We ran rev-vdW-DF2 on SiH3SiH2/Ru(10-11) (remark: this method missed its lab check; some starts fell apart, so it may be short-lived) and found that its formation energy referenced to gas-phase SiH4 and H2 is -2.73 eV.
When F on O's site in amorphous In-Ga-Zn oxide (In:Ga:Zn = 3:1:2) (at an O site originally bonded to In at 2.07 Å, In at 2.13 Å, In at 2.15 Å, Fermi level at the conduction band minimum, against ½F2 and ½O2) is calculated with r2SCAN (remark: a learned potential made the glass; not checked against measurements; one site in one model; the ion has left its site, so it's more like an interstitial near a neutral vacancy), the defect formation energy, q = -1 is 0.23 eV.
When fluorine substituting for oxygen in amorphous indium gallium zinc oxide (In:Ga:Zn = 1:3:2) (O site, original bond lengths 1.89 Å (Ga) and 1.99, 1.99, 2.00 Å (Zn), Fermi energy at the CBM, relative to ½F2 and ½O2) is calculated with HSE06 (relaxed in HSE06) (remark: a learned potential made the glass; not checked against measurements; one site in one model; the ion has left its site, so it's more like an interstitial near a neutral vacancy; includes a lasting rearrangement of the glass), the defect formation energy, q = -1 is 0.71 eV.
We ran rev-vdW-DF2 on SiH3/W(110) (remark: this method missed its lab check) and found that its formation energy referenced to gas-phase SiH4 and H2 is -2.32 eV.
We ran optB88-vdW//rev-vdW-DF2 on AlBrI on Al-terminated Al3Ta(110) (remark: the same calculation in rev-vdW-DF2 missed its lab check) and found that its energy of formation from Al(s), HBr(g), HI(g) and H2(g) is -3.50 eV.
We ran RPBE//rev-vdW-DF2 on CH3CH2CH2CH(ads) on TiSi2(021) (C49 structure, Si termination, a < c < b) (remark: the same calculation in rev-vdW-DF2 missed its lab check) and found that its formation energy referenced to gas-phase CH4 and H2 is 3.60 eV.
When CuH/Cu(111) is calculated with rev-vdW-DF2 (remark: this method missed its lab check), the energy of formation from Cu(s) and H2(g) is 0.84 eV.
When an interstitial O2 molecule in amorphous In-Zn oxide (In:Zn = 1:3) (mean over sites beside voids, Fermi level at the conduction band minimum, against O2 gas) is calculated with HSE06 (remark: a learned potential made the glass; not checked against measurements, and a related check on crystals missed; without dispersion), the defect formation energy, q = 0 is 1.70 eV, the defect formation energy, q = -1 is 0.90 eV and the defect formation energy, q = -2 is 0.60 eV.
We ran r2SCAN on interstitial F in amorphous In-Ga-Zn oxide (In:Ga:Zn = 5:1:6) (at a site where it rests at charge -1 as a fluoride ion, with F bonded to Ga at 1.98 Å, Zn at 2.10 Å, In at 2.60 Å, Fermi level at the conduction band minimum, against ½F2) (remark: a learned potential made the glass; not checked against measurements; one site in one model) and found that its defect formation energy, q = -1 is -2.93 eV.
We ran RPBE//rev-vdW-DF2 on HCO adsorbed on Rh(111) precovered with 4.0 C per nm² (1.01 nm² cell) (remark: the same calculation in rev-vdW-DF2 missed its lab check on clean surfaces) and found that its formation energy taking CH4(g), H2O(g) and H2(g) as reference states is 2.14 eV.
We ran r2SCAN+rVV10//rev-vdW-DF2 on atomic O adsorbed on Al-terminated θ-CuAl2(001) precovered with 13.7 O per nm² (1.46 nm² cell) (remark: the same calculation in rev-vdW-DF2 missed its lab check on clean surfaces; the surface itself rearranges; the layer rearranges into a higher form than its reference, and a lower one may exist; the layer has a lower arrangement that the search missed; may include a further rebuilding of the surface) and found that its formation energy referenced to gas-phase H2O and H2 is -2.03 eV and its ΔE_ads relative to the clean surface (positive = weaker adsorption) is 0.18 eV.
We ran r2SCAN+rVV10//rev-vdW-DF2 on RuH2 adsorbed on CsCl-type RuSi(110) with Ru/Si termination (remark: the same calculation in rev-vdW-DF2 missed its lab check) and found that its energy of formation from Ru(s) and H2(g) is 0.59 eV.
We ran optB88-vdW//rev-vdW-DF2 on CH3CHCH(ads) on IrAl(110) with Al/Ir termination (remark: the same calculation in rev-vdW-DF2 missed its lab check) and found that its formation energy referenced to gas-phase CH4 and H2 is 2.22 eV.
We ran optB88-vdW//rev-vdW-DF2 on AlBr2/Mo(110) (remark: the same calculation in rev-vdW-DF2 missed its lab check; some starts fell apart, so it may be short-lived) and found that its energy of formation from Al(s), HBr(g) and H2(g) is -4.12 eV.
When CH3C(C)CH3 on Al-terminated γ-TiAl(110) is calculated with rev-vdW-DF2 (remark: this method missed its lab check), the formation energy referenced to gas-phase CH4 and H2 is 3.10 eV.
We ran rev-vdW-DF2 on AlH(N(CH3)3) adsorbed on Al/Co-terminated CoAl(110) (remark: this method missed its lab check) and found that its energy of formation from Al(s), CH4(g), NH3(g) and H2(g) is 0.11 eV.
When CN on Si-terminated Mo3Si(110) is calculated with optB88-vdW//rev-vdW-DF2 (remark: the same calculation in rev-vdW-DF2 missed its lab check), the formation energy taking CH4(g), NH3(g) and H2(g) as reference states is 2.47 eV.
When the F dopant at the O site of amorphous In-Ga-O with cation ratio In:Ga = 1:5 (O position with first-shell Ga at 1.84, 1.87 Å and In at 2.09 Å in the undefected host, EF at the CB minimum, (1/2)F2 and (1/2)O2 as energy references) is calculated with HISS (remark: a learned potential made the glass; not checked against measurements; one site in one model), the defect formation energy, q = -1 is 0.00 eV.
We ran HISS on an interstitial N2 molecule in amorphous In-Ga-Zn oxide (In:Ga:Zn = 3:2:1) (at a site beside a void where it rests at charge 0 as an N2 molecule, with N bonded to no metal, and N bonded to no metal, Fermi level at the conduction band minimum, against N2 gas) (remark: a learned potential made the glass; not checked against measurements; without dispersion; one site in one model) and found that its defect formation energy, q = 0 is 1.19 eV.
When interstitial H atom in the vicinity of the a-HfO2/a-InGaZnO4 interface (depth of 5.6 Å in amorphous HfO2 from interface 2, 1 O neighbor(s) in charge state +1, 2 Hf neighbor(s) in charge state -1, EF = E_VBM of a-InGaZnO4, referenced to molecular H2) is calculated with HISS (remark: one site in one model; not checked against measurements), the formation energy (q = +1) is -3.91 eV and the formation energy (q = -1) is 4.66 eV.
When the neutral V_Zr defect in ZrN in Fm-3m (Δμi ≤ 0 and vacancy E_f ≥ 0 as the only bounds on the rich limits, no limits from other compounds) is calculated with r2SCAN (remark: not checked against measurements), the energy of formation at Zr-rich chemical potentials is 2.22 eV and the energy of formation at N-rich chemical potentials is 0.00 eV.
When SiHOC(CH3)(CHC(CH3)(O)) adsorbed on Si-terminated PtSi(011) (axes b < a < c) is calculated with rev-vdW-DF2 (remark: this method missed its lab check), the energy of formation from CH4(g), H2O(g), SiH4(g) and H2(g) is 2.46 eV.
When CH3N(C)CH2CNCH2/Ni(111) is calculated with optB88-vdW//rev-vdW-DF2 (remark: the same calculation in rev-vdW-DF2 missed its lab check), the formation energy taking CH4(g), NH3(g) and H2(g) as reference states is 5.95 eV.
When interstitial O in amorphous In-Zn oxide (In:Zn = 1:1) (at a site where it rests at charge 0 as a peroxide ion, with O bonded to Zn at 2.04 Å, In at 2.21 Å, Zn at 2.27 Å, and O bonded to Zn at 2.07 Å, In at 2.17 Å, Zn at 2.28 Å, Fermi level at the conduction band minimum, against ½O2) is calculated with HISS (remark: a learned potential made the glass; not checked against measurements, and a related check on crystals missed; one site in one model), the defect formation energy, q = 0 is 0.63 eV and the defect formation energy, q = -2 is -1.18 eV.